{"compound": "theta-Al2O3", "space_group": "C2/m", "system": "F-on-O substitution (FO), O site with Al coordination number 3 and average bond distance 1.79 Å, supercell moment 1 μB for charge 0, 0 μB for charge -1, metastable atomic arrangement for charge -1", "method": "HISS", "remark": "one charge is never the lowest (negative U); such barriers missed their lab check, and real ones can be far lower", "ΔEb for electron capture, q = 0 (classical, from potential energy curves along the configuration coordinate) [eV]": 0.09, "Marcus activation energy for electron capture by the defect in charge state 0 [eV]": 0.08}
{"compound": "Si0.5Ge0.5(100), with OH on each dimer's Si and H on its Ge, on alternate sides of the row", "system": "F atom (in F4S, which has no bond to the surface; bonded to S; accepting an H bond from O; one of 2 alike) of reacted SF6 (split into F4S (with no bond to the surface) and 2 × F (on Si)), coverage 0.82 per nm²", "method": "r2SCAN on r2SCAN+rVV10 geometries", "remark": "one random arrangement of the alloy; other products may be lower; less sure, as electrons probably drifted into a level that the hole pulls down", "Bader charge on core-ionised F, counting the hole's positive charge [e]": 0.01, "Bader electrons gained by the adsorbate upon core-hole creation (overestimates the charge transfer)": 0.16}
{"compound": "PtAl2", "space_group": "Fm-3m", "system": "Au diffusion via vacancies, replacing aluminum, with an aluminum-site vacancy as its partner", "method": "r2SCAN meta-GGA", "remark": "not checked against measurements", "impurity–vacancy binding energy (positive if attractive) [eV]": 0.08}
{"compound": "isolated Ir adatom on Ag(100)", "method": "r2SCAN+rVV10", "remark": "functionals disagree on its spin", "closest Ag separation at the diffusion saddle point (lowest-barrier hop) [Å]": 2.57, "zTS − z_top(clean) for the lowest-barrier hop [Å]": 1.93, "atoms-in-molecules (AIM) charge at the saddle point of the minimum-barrier hop [e]": -0.25, "abs(ms) of the adatom from Hirshfeld partitioning, saddle point of the lowest-barrier hop [Bohr magnetons]": 1.88}
{"compound": "Ti5Si3", "space_group": "P63/mcm", "system": "Ga-on-Si substitution (GaSi)", "method": "PBEsol on r2SCAN geometries", "remark": "not checked against measurements", "solution energy of Ga relative to bulk Ga and bulk Si [eV]": 0.96}
{"compound": "clean Au(111) single-crystal surface", "system": "ordered monolayer of the carboxylic acid C11H5F17O2 (R-COOH → RCOO* + ½ H2, R = 1H,1H,2H,2H-perfluorodecyl)", "method": "optB88-vdW on rev-vdW-DF2 geometries", "remark": "not checked against measurements; without the herringbone reconstruction; a small difference, which magnifies errors", "incremental reaction energy per added molecule (2.29 → 2.75 nm⁻², negative if exothermic) [eV]": -0.8, "incremental reaction energy per added molecule (2.75 → 3.43 nm⁻², negative if exothermic) [eV]": -1.4}
{"compound": "4H-SiC", "system": "complex formed by a H interstitial and a vanadium-on-Si substitution, at the k site of Si, total magnetic moment 1 μ_B for q = +1 and 2 μ_B for q = 0", "method": "r2SCAN meta-GGA", "remark": "this method missed its lab check", "E(+/0) - E_VBM [eV]": 1.05, "E_CBM - E(+/0) [eV]": 1.55}
{"compound": "ZrC", "space_group": "Fm-3m", "system": "Co diffusion via vacancies, replacing carbon, with a carbon-site vacancy as its partner", "method": "r2SCAN meta-GGA", "remark": "not checked against measurements; activation energies built on it missed their lab check", "migration barrier in all three dimensions [eV]": 2.34, "energy of the highest solute–vacancy exchange transition state above the lowest-energy solute–vacancy pair [eV]": 0.49}
{"compound": "wurtzite AlN", "system": "Li–B defect pair (LiAl–BAl), charge -1, spin 1/2, about C1 symmetry, nucleus: Al with 4 N at 1.87 to 1.95 Å, 1.95 Å from the atom with the most spin", "method": "r2SCAN on HSE06 geometries", "quadrupole coupling constant CQ(²⁷Al) [MHz]": 5.11, "atomic spin population (Voronoi partitioning) [electrons]": -0.003}
{"compound": "Ni2Si", "space_group": "Pnma", "system": "interstitial He diffusion, transport along [100], the axis of lowest mobility", "method": "r2SCAN+rVV10 + harmonic transition-state theory on rescaled r2SCAN geometries and vibrations", "remark": "not checked against measurements; an unconverged hop may be higher; most of the impurity would be trapped at vacancies, so a measured diffusivity would be lower", "log₁₀ D (D in m²/s) at 100 °C": -14.4, "log₁₀ D (D in m²/s) at 400 °C": -10.7, "log₁₀ D (D in m²/s) at 800 °C": -9.2, "Arrhenius activation energy Ea of diffusion at 400 °C [eV]": 0.58, "log10 D0 (D0 in m²/s, T = 400 °C)": -6.4}
{"compound": "a free-standing (001) film of 6 cation layers cut from monoclinic (P21/c) Hf0.5Zr0.5O2", "system": "Hf and Zr in alternate planes, 2×1 cell, bare, doped with 2 Nd for Hf and 1 O vacancy per 53 Å² cell, dopants in the second cation layer at the face with the lower vacuum level before doping", "method": "PBEsol on r2SCAN+rVV10 geometries", "remark": "not checked against measurements; the doped film is only metastable; includes a move of the O vacancy to the surface", "Nd solution energy with hexagonal Nd2O3 as source and monoclinic HfO2 as sink [eV per Nd]": 0.429, "doping-induced change in the vacuum-level step (face with the higher undoped vacuum level minus face with the lower) [eV]": 1.27}
{"compound": "amorphous gallium zinc oxide with an atomic Ga:Zn ratio of 2:1", "system": "O atom (bonded to 2 Ga and 1 Zn; 3.08 Å from the defect) at an O vacancy (charge +2; the missing O was bonded to 2 Ga and 1 Zn; nearest metals Zn at 2.2 Å, Ga at 2.7 Å, Ga at 3.3 Å, Ga at 3.5 Å and Zn at 3.5 Å)", "method": "r2SCAN meta-GGA", "remark": "not checked against measurements; a learned potential made the glass; without the cell's charged background, about 0.2 eV higher per unit of positive charge; with the core hole its sign may differ", "initial-state ΔBE(O 1s) vs. the O mean in the defect-free film [eV]": 0.32, "O 1s binding energy shift in the initial-state approximation, relative to the same atom without the defect [eV]": 0.20}
{"compound": "aqueous HF attack on the Si-H bond of SiH2(SiH3)-H, a cluster model of silicon, in the presence of H3O⁺", "system": "with 3 extra waters treated explicitly, 1 mol L⁻¹ preassembled etchant, direct pathway involving no adduct", "method": "DLPNO-CCSD(T)/CBS//B3LYP-D4 plus ωB97M-V/SMD solvation", "remark": "this method missed its lab check", "free energy of the pre-reaction complex with respect to the isolated reactants at 25 °C [kJ mol⁻¹]": 34.8, "Gibbs energy of the activated complex minus that of the isolated reactants at 25 °C (Si–F formation and Si–H rupture with 3-fold hydrogen transfer) [kJ mol⁻¹]": 108.9, "ΔG of the product complex vs. separated reactants (25 °C) [kJ mol⁻¹]": -45.3}
{"compound": "amorphous AlOF", "system": "ligand transfer F* + Ga(CH3)3 → CH3* + GaF(CH3)2, which hands CH3 to a top Al atom (originally bonded to 4 F and 2 O), 1.39 nm² surface cell", "method": "RPBE//r2SCAN+rVV10", "remark": "r2SCAN+rVV10 missed its lab check on barriers; a higher saddle may lie on the way; a lower path may exist; a more strongly bound state lies off this path; one site of one small amorphous model; the barrier may be largely the molecule's release from another site; the ligand ends on another atom; the starting site has a lower form", "Ea,overall (largest rise from any state to a later one, incl. desorption) [eV]": 1.09}
{"compound": "MoO2Br2* dissociation to MoOBr2* + O* on Al/Mo(110) with 14.3 Al atoms/nm²", "system": "surface cell area 1.12 nm²", "method": "rev-vdW-DF2", "remark": "this method missed its lab check on clean surfaces' barriers; an adsorbed state may be short-lived; it may split as it lands; the barrier may be far too high, as the top wasn't joined to the reactant; no saddle, as the path falls straight to the products", "barrier along the proposed path, relative to the adsorbed reactant [eV]": 0.35}
{"compound": "gas-phase protolysis Si(CH3)(N(CH3)2)(NH2)2 + NH3 → Si(N(CH3)2)(NH2)3 + CH4", "method": "ωB97X-D3(BJ)", "entropy change of the reaction at 298 K and 1 bar [J/(mol K)]": -19.8, "ΔZPE_rxn [kJ mol⁻¹]": 1.3}